Calculated properties

| formula | symmetry | case | method | electron affinity [eV] |
|---|---|---|---|---|
| Ge5TeSe4(31-2) surface | No. 12 | top layer Ge5TeSe4, then Ge5TeSe4, from the bulk band edges | r2SCAN | 3.73 |